{"formula": "Ca₂FeMo₃O₁₂", "sg": "I4₁/a, #88", "case": "element: Fe", "xc": "harmonic phonons (r²SCAN+U, with PBEsol+U's Born charges)", "root-mean-square displacement of Fe along one axis at 0 K by r2SCAN+U [Å]": 0.0522, "root-mean-square displacement of Fe along one axis at 298 K by r2SCAN+U [Å]": 0.110}